Calculated properties

- monoclinic Ga3Nb3N8 [Pm], Sn_Ga (site 2 of 3), 1/6 substitution: PW91 (remark: doubtful: it includes the strain energy of another functional's geometry) substitution energy 1.79 eV
- trigonal Al2NP [P3m1], (11-20) surface plane, 6.9 Å thick layer: GGA-PBEsol computed band gap 1.48 eV
- NaCl-type sodium bromide, (001) surface plane, 11.9 Å thick layer: AM05 ionization potential 6.19 eV
- TaNb3N4 [Cm], P substituting for N (next to 6 Nb), 1 in 12: revTPSS (remark: doubtful: it includes the strain energy of another functional's geometry) substitution energy 2.52 eV
- rhombohedral yttrium monoaluminate [R-3c]: PBE0@PBE computed band gap 7.71 eV
- cubic zirconium(IV) silicate [F-43m], Ga_Si, 1/4 substitution: GGA-PBEsol lattice constant a 8.363 Å, mean distance from the doped site to its 4 nearest neighbours 1.815 Å, change in volume per atom 4.114 %
- trigonal CoFe [P3m1], Ni_Co (site 2 of 3), x_Ni = 8.33%: BLYP density of states within about 0.4 eV of the Fermi level 1.315 states/eV per atom, spin polarisation near the Fermi level -15.97 %, net spin moment of the cell 43.7 μB, largest spin moment on one atom 2.284 μB
- nickel, Pt_Ni, 1/27 substitution: RPBE density of states within about 0.4 eV of the Fermi level 1.505 states/eV per atom, spin polarisation near the Fermi level -69.43 %, net spin moment of the cell 17.52 μB, largest spin moment on one atom 0.689 μB
- hexagonal TaSiC2 [P6_3mc]: GGA-PBEsol (remark: without LO-TO splitting) top optical phonon 730 cm⁻¹
- monoclinic AgBiO2 [C2/m], (010) surface plane, 3.5 Å thick layer: GGA-PBEsol ionization potential 4.98 eV
- rocksalt lead monotelluride, (001) surface plane, 13.1 Å thick layer: GGA-PBEsol ionization potential 4.28 eV [expt.: PbTe (Fm-3m): ionisation energy 5 eV (photoemission threshold)]
- rhombohedral ordered Mg0.5Cd0.5Se [R-3m]: GGA-PBE computed band gap 0.61 eV
- brucite MgH2O2 [P-3m1], sheet, 3 layers: PBEsol+D3 hole mass (harmonic mean over directions) 0.957 m_e
- Bi2O2Se [I4/mmm], (101) surface, 7.4 Å film: GGA-PBEsol mean distance to the nearest neighbour 2.314 Å, distance between the film's outermost nuclei 5.798 Å, shortest distance between two atoms 2.155 Å
- monoclinic ordered ZrSe1.5S0.5 [P2_1]: GFN1-xTB (tight binding) hole mass (harmonic mean over directions) 0.585 m_e, shear modulus (Hill average) 27.00 GPa, Young's modulus (Hill average) 68.81 GPa, highest zone-centre vibration of the computed cell 246.8 cm⁻¹, energy of mixing from ZrS2 and ZrSe2 in the P21/c structure -14.07 meV/atom
- Ag4Te3 [R-3m]: PET-MAD-S 1.6 (machine-learned potential) energy of formation -0.02 eV per atom
- trigonal MgIn2HfO6 [P-3m1], (11-20) surface plane, 5.2 Å thick layer: r2SCAN meta-GGA electron affinity 3.49 eV
- orthorhombic TaNbAsP [Imm2], (100) surface plane, 6.7 Å thick layer: GGA-PBE density of states within about 0.2 eV of the Fermi level 0.498 states/eV per atom
- tetragonal ordered K1.5Na0.5Se [P-4m2]: GGA-PBE (remark: doubtful) hole mass (harmonic mean over directions) 3.151 m_e
- orthorhombic Ni2GaAs [Pmn2_1], (100) surface plane, 3.5 Å thick layer: GGA-PBE density of states within about 0.2 eV of the Fermi level 0.868 states/eV per atom
- monoclinic Pb2GeSiO8 [C2/m]: r2SCAN meta-GGA mean distance to the nearest neighbour 1.875 Å, lattice constant b 6.163 Å, lattice constant c 4.691 Å, β of the conventional cell 91.28 °, mean distance from Pb to its 6 nearest neighbours 2.143 Å
- anticotunnite sodium monosulfide, (001) surface plane, 4.2 Å thick layer: GGA-PBE ionization potential 3.06 eV
- monoclinic Ni2Al5 [C2/m]: EAM (force field) (remark: doubtful: it relaxed to a cell whose proportions differ from the given one's by over 8%) bulk modulus 125 GPa
- trigonal GaAl2N3 [P3m1], Vac_N^0 (next to 4 Al), 24-atom supercell: TASK (remark: doubtful: the moment doesn't fit the electron count, so bands are partly filled on this k-mesh) net spin moment of the cell 0.625 μB, largest spin moment on one atom 0.043 μB